[DFT (LDA)] perovskite SrTiO3, (001) film at +1% biaxial strain, space group Ima2, pseudocubic axes a ≤ b (remark: not checked against measurements; its symmetry isn't settled; omits the quantum motion that keeps real SrTiO3 non-polar): mean polar displacement of Ti along a = 0.065 Å, mean polar displacement of Ti along b = 0.066 Å, mean polar displacement of Ti along c = 0.000 Å
[r2SCAN+rVV10] Ga-doped rutile TiO2 with 2 Ga replacing Ti and 1 O vacancy per 8 formula units, energetically preferred among sampled configurations, (110) thin film coherent with MoO2, P1 structure, axes a ≤ b of the rutile parent cell (remark: not checked against measurements; for one orientation of the dopants; undoped rutile TiO2 comes out much too soft; includes local shifts around the defects): mean polar displacement of Ti along a = 0.010 Å, mean polar displacement of Ti along b = 0.056 Å, mean polar displacement of Ti along c = 0.056 Å
[DFT (LDA)] anatase TiO2:In,H (2 In replacing Ti, 2 interstitial H, 8-formula-unit cell), energetically preferred among sampled configurations, mechanically free, P1 structure, axes a ≤ b of the anatase parent cell (remark: not checked against measurements; includes local shifts around the defects): mean polar displacement of Ti along a = 0.014 Å, mean polar displacement of Ti along b = 0.035 Å, mean polar displacement of Ti along c = 0.040 Å, ionic polarization from formal charges = 3.3 μC/cm²
[DFT (PBEsol)] Sn-doped rutile TiO2 (4 Sn replacing Ti in 8 formula units), single SQS, zero stress, space group Cm, ideal rutile axes with a ≤ b (remark: not checked against measurements; undoped rutile TiO2 comes out much too soft; includes local shifts around the defects): mean polar displacement of Ti along a = 0.056 Å, mean polar displacement of Ti along b = 0.056 Å, mean polar displacement of Ti along c = 0.006 Å
[DFT (LDA)] perovskite SrTiO3 containing 1 Sr vacancy and 2 interstitial H per 4 formula units, most stable configuration found, fully relaxed, monoclinic Cm, pseudocubic a ≤ b ≤ c (remark: not checked against measurements; omits the quantum motion that keeps real SrTiO3 non-polar; includes local shifts around the defects): mean polar displacement of Ti along a = 0.008 Å, mean polar displacement of Ti along b = 0.144 Å, mean polar displacement of Ti along c = 0.000 Å
[DFT (PBEsol)] anatase-phase TiO2 doped with 3 Ti-site and 1 interstitial Ga per 16-formula-unit cell, energetically preferred among sampled configurations, mechanically free, P1 structure, axes a ≤ b of the anatase parent cell (remark: not checked against measurements; includes local shifts around the defects): mean polar displacement of Ti along a = 0.006 Å, mean polar displacement of Ti along b = 0.008 Å, mean polar displacement of Ti along c = 0.018 Å
[DFT (LDA)] perovskite SrTiO3 with 1 Mg for Ti and 2 Nb for Ti in 8 formula units, lowest arrangement found, stress-free, space group P1, pseudocubic axes a ≤ b ≤ c (remark: not checked against measurements; omits the quantum motion that keeps real SrTiO3 non-polar; includes local shifts around the defects): mean polar displacement of Ti along a = 0.002 Å, mean polar displacement of Ti along b = 0.002 Å, mean polar displacement of Ti along c = 0.042 Å
[DFT (PBEsol)] SrTiO3 (perovskite, 8 f.u. cell, 4 Ba in place of Sr), one quasi-random cell, (001) film at 0% biaxial strain, space group Cc, pseudocubic axes a ≤ b (remark: not checked against measurements; for one orientation of the dopants; omits the quantum motion that keeps real SrTiO3 non-polar; includes local shifts around the defects): mean polar displacement of Ti along a = 0.075 Å, mean polar displacement of Ti along b = 0.075 Å, mean polar displacement of Ti along c = 0.080 Å
[DFT (PBEsol)] BaTiO3 in the perovskite structure with 1 vacant Ti site and 2 vacant O sites for every 8 formula units, most stable configuration found, fully relaxed, monoclinic Cm, pseudocubic a ≤ b ≤ c (remark: not checked against measurements; includes local shifts around the defects): mean polar displacement of Ti along a = 0.052 Å, mean polar displacement of Ti along b = 0.052 Å, mean polar displacement of Ti along c = 0.091 Å
[r2SCAN+rVV10] anatase TiO2 with 1 Ba for Ti and 1 O vacancy in 12 formula units, lowest arrangement found, stress-free, space group P1, the ideal anatase cell's axes a ≤ b (remark: not checked against measurements; the anatase cell is partly reconstructed; includes local shifts around the defects): mean polar displacement of Ti along a = 0.054 Å, mean polar displacement of Ti along b = 0.001 Å, mean polar displacement of Ti along c = 0.041 Å, ionic polarization from formal charges = 14.9 μC/cm²
[r2SCAN+rVV10] anatase TiO2:Bi,H (1 Bi replacing Ti, 1 interstitial H, 8-formula-unit cell), energetically preferred among sampled configurations, mechanically free, P1 structure, axes a ≤ b of the anatase parent cell (remark: not checked against measurements; includes local shifts around the defects): mean polar displacement of Ti along a = 0.026 Å, mean polar displacement of Ti along b = 0.042 Å, mean polar displacement of Ti along c = 0.055 Å
[DFT (PBEsol)] CaTiO3 perovskite with 2 Ga on Ti sites and 1 oxygen vacancy per 8 f.u., lowest in energy of the configurations tested, no applied stress, space group Pm, referred to pseudocubic axes a ≤ b ≤ c (remark: not checked against measurements; includes local shifts around the defects): mean polar displacement of Ti along a = 0.032 Å, mean polar displacement of Ti along b = 0.009 Å, mean polar displacement of Ti along c = 0.000 Å
[DFT (LDA)] Si-doped rutile TiO2 (1 Si replacing Ti in 8 formula units), epitaxial (110) film, misfit strain +2%, P1 symmetry, a ≤ b in the ideal rutile setting (remark: not checked against measurements; functionals disagree on how polar it is; for one orientation of the dopants; undoped rutile TiO2 comes out much too soft; includes local shifts around the defects): mean polar displacement of Ti along a = 0.011 Å, mean polar displacement of Ti along b = 0.015 Å, mean polar displacement of Ti along c = 0.035 Å
[DFT (PBEsol)] anatase TiO2 co-doped with 1 Ga and 1 Ta on Ti sites per 16 formula units, lowest-energy config. found, stress = 0, s.g. Pmm2, ideal-anatase axes a ≤ b (remark: not checked against measurements; includes local shifts around the defects): mean polar displacement of Ti along a = 0.000 Å, mean polar displacement of Ti along b = 0.000 Å, mean polar displacement of Ti along c = 0.002 Å, ionic polarization from formal charges = 0.3 μC/cm²
[r2SCAN+rVV10] anatase TiO2:Lu,H (1 Lu replacing Ti, 1 interstitial H, 8-formula-unit cell), most stable configuration found, fully relaxed cell, Cm symmetry, parent anatase axes a ≤ b (remark: not checked against measurements; includes local shifts around the defects): mean polar displacement of Ti along a = 0.000 Å, mean polar displacement of Ti along b = 0.036 Å, mean polar displacement of Ti along c = 0.028 Å
[DFT (LDA)] SrTiO3-based perovskite alloy with 2 La on the Sr sublattice and 2 Ga on the Ti sublattice per 8 formula units, one quasi-random cell, stress-free, space group Amm2, pseudocubic axes a ≤ b ≤ c (remark: not checked against measurements; functionals disagree on whether it's polar; omits the quantum motion that keeps real SrTiO3 non-polar; includes local shifts around the defects): mean polar displacement of Ti along a = 0.000 Å, mean polar displacement of Ti along b = 0.005 Å, mean polar displacement of Ti along c = 0.005 Å
[DFT (LDA)] BaTiO3 (perovskite, 8 f.u. cell, 2 Zr in place of Ti), solid solution modeled by a single SQS, zero applied stress, Cm space group, a ≤ b ≤ c in pseudocubic notation (remark: not checked against measurements; includes local shifts around the defects): mean polar displacement of Ti along a = 0.065 Å, mean polar displacement of Ti along b = 0.065 Å, mean polar displacement of Ti along c = 0.160 Å
[r2SCAN+rVV10] Nd-doped anatase TiO2 with 2 Nd substituting for Ti and 1 oxygen vacancy per 12 formula units, energetically preferred among sampled configurations, mechanically free, P1 structure, axes a ≤ b of the anatase parent cell (remark: not checked against measurements; the anatase cell is partly reconstructed; includes local shifts around the defects): mean polar displacement of Ti along a = 0.035 Å, mean polar displacement of Ti along b = 0.029 Å, mean polar displacement of Ti along c = 0.011 Å, ionic polarization from formal charges = 12.9 μC/cm²
[DFT (LDA)] SrTiO3 (perovskite, 4 f.u. cell, 1 Ba in place of Sr), (110) film at -2% biaxial strain, space group Pmm2, pseudocubic axes a ≤ b (remark: not checked against measurements; functionals disagree on how polar it is; for one orientation of the dopants; omits the quantum motion that keeps real SrTiO3 non-polar; includes local shifts around the defects): mean polar displacement of Ti along a = 0.029 Å, mean polar displacement of Ti along b = 0.029 Å, mean polar displacement of Ti along c = 0.000 Å
[DFT (PBEsol)] SrTiO3 (perovskite, 4 f.u. cell, 3 Ba in place of Sr), lowest arrangement found, (110) film at -2% biaxial strain, space group Pmm2, pseudocubic axes a ≤ b (remark: not checked against measurements; for one orientation of the dopants; omits the quantum motion that keeps real SrTiO3 non-polar; includes local shifts around the defects): mean polar displacement of Ti along a = 0.098 Å, mean polar displacement of Ti along b = 0.098 Å, mean polar displacement of Ti along c = 0.000 Å
[DFT (LDA)] rutile TiO2 with 1 Be for Ti and 2 Ta for Ti in 8 formula units, lowest arrangement found, stress-free, space group Cm, the ideal rutile cell's axes a ≤ b (remark: not checked against measurements; the rutile cell is partly reconstructed; undoped rutile TiO2 comes out much too soft; includes local shifts around the defects): mean polar displacement of Ti along a = 0.035 Å, mean polar displacement of Ti along b = 0.014 Å, mean polar displacement of Ti along c = 0.000 Å
[r2SCAN+rVV10] perovskite-type BaTiO3 with 2 Y and 1 vacancy, both on the Ba sublattice, per 8 formula units, most stable configuration found, fully relaxed, P4mm symmetry, pseudocubic a ≤ b ≤ c (remark: not checked against measurements; functionals give different forms of the perovskite cell; includes local shifts around the defects): mean polar displacement of Ti along a = 0.000 Å, mean polar displacement of Ti along b = 0.000 Å, mean polar displacement of Ti along c = 0.306 Å
[DFT (PBEsol)] perovskite superlattice with SrTiO3 and LaAlO3 layered parallel to the (001) plane, alternating 3 and 1 cation layers, zero stress, space group P4bm, pseudocubic axes with a ≤ b (remark: not checked against measurements; omits the quantum motion that keeps real SrTiO3 non-polar): mean polar displacement of Ti along a = 0.000 Å, mean polar displacement of Ti along b = 0.000 Å, mean polar displacement of Ti along c = 0.070 Å, ionic polarization from formal charges = 6.3 μC/cm²
[r2SCAN+rVV10] SrTiO3-based perovskite alloy with 1 Ga on the Ti sublattice and 1 F on the O sublattice per 8 formula units, lowest in energy of the configurations tested, no applied stress, space group Pm, referred to pseudocubic axes a ≤ b ≤ c (remark: not checked against measurements; its symmetry isn't settled; omits the quantum motion that keeps real SrTiO3 non-polar; includes local shifts around the defects): mean polar displacement of Ti along a = 0.007 Å, mean polar displacement of Ti along b = 0.000 Å, mean polar displacement of Ti along c = 0.077 Å
[DFT (LDA)] anatase TiO2 with 1 Be for Ti and 1 O vacancy in 16 formula units, lowest arrangement found, stress-free, space group P1, the ideal anatase cell's axes a ≤ b (remark: not checked against measurements; includes local shifts around the defects): mean polar displacement of Ti along a = 0.006 Å, mean polar displacement of Ti along b = 0.038 Å, mean polar displacement of Ti along c = 0.029 Å
[DFT (PBEsol)] Zr-doped rutile TiO2 (1 Zr replacing Ti in 8 formula units), (110) film at +2% biaxial strain, space group Cm, the ideal rutile cell's axes a ≤ b (remark: not checked against measurements; functionals disagree on how polar it is; for one orientation of the dopants; undoped rutile TiO2 comes out much too soft; includes local shifts around the defects): mean polar displacement of Ti along a = 0.026 Å, mean polar displacement of Ti along b = 0.026 Å, mean polar displacement of Ti along c = 0.047 Å
[DFT (LDA)] CaTiO3 perovskite with 2 Al on Ti sites and 1 oxygen vacancy per 8 f.u., most favorable arrangement found, cell and ions relaxed, space group P1, referred to pseudo-cubic axes a ≤ b ≤ c (remark: not checked against measurements; includes local shifts around the defects): mean polar displacement of Ti along a = 0.020 Å, mean polar displacement of Ti along b = 0.008 Å, mean polar displacement of Ti along c = 0.009 Å
[r2SCAN+rVV10] perovskite superlattice with SrTiO3 and SrZrO3 layered parallel to the (111) plane, 2 and 2 cation planes in turn, stress-free, space group Pc, pseudocubic axes a ≤ b ≤ c (remark: not checked against measurements; omits the quantum motion that keeps real SrTiO3 non-polar): mean polar displacement of Ti along a = 0.017 Å, mean polar displacement of Ti along b = 0.006 Å, mean polar displacement of Ti along c = 0.006 Å, ionic polarization from formal charges = 0.3 μC/cm²
[DFT (LDA)] La-doped rutile TiO2 with 2 La replacing Ti and 1 O vacancy per 8 formula units, 0% biaxially strained (110) film, most favorable arrangement found, P1 structure, a ≤ b in the ideal rutile setting (remark: not checked against measurements; the rutile cell is partly reconstructed; for one orientation of the dopants; undoped rutile TiO2 comes out much too soft; includes local shifts around the defects): mean polar displacement of Ti along a = 0.033 Å, mean polar displacement of Ti along b = 0.023 Å, mean polar displacement of Ti along c = 0.047 Å, ionic polarization from formal charges = 7.9 μC/cm²
[r2SCAN+rVV10] PbTiO3 (perovskite), (001)-oriented film under -3% biaxial strain, space group P4mm, pseudocubic setting with a ≤ b (remark: not checked against measurements; functionals give different forms of the perovskite cell): mean polar displacement of Ti along a = 0.000 Å, mean polar displacement of Ti along b = 0.000 Å, mean polar displacement of Ti along c = 0.367 Å
[r2SCAN+rVV10] SrTiO3-based perovskite alloy with 1 Y on the Ti sublattice and 1 F on the O sublattice per 4 formula units, most favorable arrangement found, cell and ions relaxed, space group P1, referred to pseudo-cubic axes a ≤ b ≤ c (remark: not checked against measurements; omits the quantum motion that keeps real SrTiO3 non-polar; includes local shifts around the defects): mean polar displacement of Ti along a = 0.006 Å, mean polar displacement of Ti along b = 0.017 Å, mean polar displacement of Ti along c = 0.110 Å
[r2SCAN+rVV10] Pb-doped rutile TiO2 with 1 Pb replacing Ti and 1 O vacancy per 12 formula units, most stable configuration found, fully relaxed, Pm symmetry, ideal rutile axes, a ≤ b (remark: not checked against measurements; the rutile cell is partly reconstructed; the rutile cell can't hold a distortion that may lower it; undoped rutile TiO2 comes out much too soft; includes local shifts around the defects): mean polar displacement of Ti along a = 0.006 Å, mean polar displacement of Ti along b = 0.006 Å, mean polar displacement of Ti along c = 0.043 Å